Computed values

When Ra3Au2 (P4/mbm) is calculated with PBEsol with the coupling to phonons, the Sommerfeld constant γ is 4.76 mJ/(mol K²). When HfBeB (P63/mmc) is calculated with PBEsol with the coupling to phonons, the Sommerfeld constant γ is 3.37 mJ/(mol K²).